* diamond cubic silicon [Fd-3m, No. 227], Na–B complex (Na(i)–B(Si)): hybrid DFT (HSE06) (remark: shallow levels aren't counted) charge state stable across the entire band gap 0 e
* zinc-blende SiGe, C at the Si position, ordered alloy: hybrid DFT (HSE06) (remark: C_Si(0) can rearrange into a lower defect; shallow levels aren't counted) charge state stable across the entire band gap 0 e
* diamond-cubic germanium, O–H complex (O(i)–H(i)): hybrid DFT (HSE06) (remark: shallow levels aren't counted) charge state stable across the entire band gap 1 e
* zinc-blende GaAs [F-43m], C on As's site next to Zn on Ga's site: hybrid DFT (HSE06) (remark: shallow levels aren't counted) charge state stable across the entire band gap -2 e